Computed values

r²SCAN run on UCoKN3 [P21/m] finished: electron m* (∥ b) = 6.2 m_0, electron effective mass me* at 3° to [101] = 7.9 m_0
r²SCAN+rVV10 run on In2MnSe3S [P1] finished: electron effective mass me* at 10° to [101] = 0.22 m_0, electron effective mass at 8° from the b axis = 0.24 m_0, electron effective mass me* at 20° to [11−1] = 0.28 m_0
r²SCAN run on V2PuCaO8 [I-4m2] finished: me* in the ab plane = 14 m_0, electron effective mass along the c axis = 19 m_0
r²SCAN run on Sc2S3 (scandium(III) sulfide) [R-3c] finished: me* in the ab plane = 1.2 m_0, electron effective mass along the c axis = 2.2 m_0
r²SCAN+rVV10 run on C18H26N4O12Zn [P-1] finished: electron effective mass at 20° from the b axis = 5.9 m_0, me* (21° from a*) = 10 m_0
r²SCAN+rVV10 run on InGeSe [R-3m] finished: me* in the ab plane = 0.075 m_0, electron effective mass along the c axis = 0.060 m_0
r²SCAN+rVV10 run on TaI2Br2 [Immm] finished: electron effective mass along the c axis = 1.2 m_0, electron m* (∥ a) = 2.2 m_0, electron m* (∥ b) = 3.1 m_0
r²SCAN+rVV10 run on TlKSiS3 [C2/m] finished: electron m* (∥ b) = 0.79 m_0, electron effective mass me* at 6° to [10−1] = 0.85 m_0, electron effective mass me* at 15° to [101] = 2.6 m_0
r²SCAN run on MnSrLi3N3 [R-3] finished: me* in the ab plane = 3.2 m_0, electron effective mass along the c axis = 2.6 m_0
r²SCAN+U run on PbMgNiF6 [P-31c] finished: me* in the ab plane = 7.7 m_0, electron effective mass along the c axis = 18 m_0
r²SCAN run on orthorhombic MoBi2O6 finished: electron effective mass along the c axis = 1.0 m_0, electron m* (∥ a) = 2.2 m_0, electron m* (∥ b) = 26 m_0
r²SCAN run on Cd2Na2RbF7 [I4/mmm] finished: me* in the ab plane = 0.49 m_0, electron effective mass along the c axis = 0.54 m_0
r²SCAN+U+rVV10 run on VRb2IBr5 [Imm2] finished: electron m* (∥ a) = 0.87 m_0, electron m* (∥ b) = 2.3 m_0, electron effective mass along the c axis = 4.3 m_0
r²SCAN+rVV10 run on Bi2AlK3 [Ibam] finished: electron m* (∥ a) = 0.11 m_0, electron effective mass along the c axis = 0.12 m_0, electron m* (∥ b) = 0.15 m_0
r²SCAN run on LaAgW2O8 (silver lanthanum tungstate) [C2/m] finished: me* (5° from a*) = 1.0 m_0, electron m* (∥ b) = 2.5 m_0, effective electron mass at 5° to the c direction = 4.5 m_0
r²SCAN+rVV10 run on InRb2CsP2 [Ibam] finished: electron m* (∥ a) = 0.22 m_0, electron m* (∥ b) = 0.23 m_0, electron effective mass along the c axis = 0.24 m_0